Calculated properties

amorphous SiO$_2$ with 4.1 OH per square nanometre, following O-H* + WF$_6$ → O-WF$_5$* + HF, H2 adsorbed, cell footprint 1.45 nm² by transition-state theory on HSE06-D3(BJ)//r²SCAN+rVV10 (remark: not checked against measurements; one patch of a glass that a learned potential made; the reference surface relaxed to a lower form; the slab has a lower form) -> log10 of the rate constant for non-dissociative desorption in s⁻¹ at 150 °C 12.8, log10 of the rate constant for non-dissociative desorption in s⁻¹ at 250 °C 12.8, log10 of the rate constant for non-dissociative desorption in s⁻¹ at 350 °C 12.7, log10 of the rate constant for non-dissociative desorption in s⁻¹ at 450 °C 12.7